| Compound | Case | Method | Remark | Result |
|---|---|---|---|---|
| amorphous Ta50N32O18 | without spin | r2SCAN meta-GGA | a learned potential made the glass | average Bader charge on N atoms -1.71 e; average Bader charge on O atoms -1.29 e; average Bader charge on Ta atoms 1.56 e |
| glassy TaN | non-spin-polarized | r2SCAN meta-GGA | a learned potential made the glass | average Bader charge on N atoms -1.70 e; average Bader charge on Ta atoms 1.70 e |